{"compound": "Ag2Zn2Al", "space_group": "C2/c", "method": "r2SCAN meta-GGA", "compression modulus [GPa]": 104}
{"compound": "Ta5Nb4Sn2", "space_group": "P-1", "method": "r2SCAN meta-GGA", "calculated band gap with SOC [eV]": 0.00}
{"compound": "BaMoF7", "space_group": "P21/m", "method": "r2SCAN+U", "average Bader volume of Ba [Å3]": 23.5, "average Bader volume of Mo [Å3]": 8.9, "average Bader volume of F [Å3]": 13.8}
{"compound": "Ca6Ni2Sn", "space_group": "Immm", "method": "r2SCAN meta-GGA", "ε″ (interband, 0.5 eV)": 45, "ε″ (interband, 0.75 eV)": 34, "ε″ (interband, 1 eV)": 25, "ε″ (interband, 1.25 eV)": 18, "ε″ (interband, 1.5 eV)": 17, "ε″ (interband, 2 eV)": 14}
{"compound": "AcBi2O4At", "space_group": "P4/mmm", "method": "r2SCAN meta-GGA", "VB1–VB2 splitting [eV]": 0.67}
{"compound": "CaRhSn", "space_group": "P-62m", "method": "r2SCAN meta-GGA", "width of the hyperbolic region [eV]": 0.00, "mean imaginary part of the interband dielectric function from 800 to 2500 nm": 38}
{"compound": "Rb2Ac2ZrS6", "space_group": "C2/m", "method": "r2SCAN+rVV10", "zz component of the Zr electric-field-gradient tensor in its principal axis system [×10²¹ V/m²]": -1.77, "ηQ(Zr)": 0.05, "absolute value of eQV_zz/h at the zirconium nucleus [MHz]": 7.54, "maximum zirconium nuclear quadrupole resonance (NQR) frequency [MHz]": 2.26}
{"compound": "TaW4Ir5", "space_group": "P4/mmm", "method": "r2SCAN meta-GGA", "ε″ (interband, 0.5 eV)": 18, "ε″ (interband, 0.75 eV)": 15, "ε″ (interband, 1 eV)": 16, "ε″ (interband, 1.25 eV)": 19, "ε″ (interband, 1.5 eV)": 22, "ε″ (interband, 2 eV)": 28}
{"compound": "Y3Al4Ge2", "space_group": "C2/m", "method": "r2SCAN meta-GGA", "average partial charge on yttrium by Bader partitioning [e]": 1.55, "average partial charge on germanium by Bader partitioning [e]": -2.46}
{"compound": "Cs2OsF6", "space_group": "I4/mmm", "method": "r2SCAN meta-GGA", "net spin moment [μB per atom]": 0.0}
{"compound": "CoRh2Ir2", "space_group": "Immm", "method": "r2SCAN meta-GGA", "Co 3d PDOS per atom integrated over occupied states": 7.7, "normalized first moment of the occupied Co 3d projected density of states about EF [eV]": -2.68, "Rh 4d PDOS per atom integrated over occupied states": 8.2, "normalized first moment of the occupied Rh 4d projected density of states about EF [eV]": -3.28, "Ir 5d PDOS per atom integrated over occupied states": 7.9, "normalized first moment of the occupied Ir 5d projected density of states about EF [eV]": -3.73}
{"compound": "Cu2Mn3O8", "space_group": "C2/m", "method": "HSE06 hybrid DFT", "maximum absolute local magnetic moment on Mn (atomic-sphere integration) [Bohr magnetons]": 2.62, "maximum absolute local magnetic moment on Cu (atomic-sphere integration) [Bohr magnetons]": 0.77}